PET-OMat-S (machine-learned potential) run on K2PdS2 (space group Cmc21) finished: shear modulus (Hill average) = 13.05 GPa, Young's modulus (Hill average) = 34.52 GPa, Poisson's ratio (Hill average) = 0.323, longitudinal speed of sound in a polycrystal = 3.932 km/s, transverse speed of sound in a polycrystal = 2.010 km/s, elastic Debye temperature = 227.5 K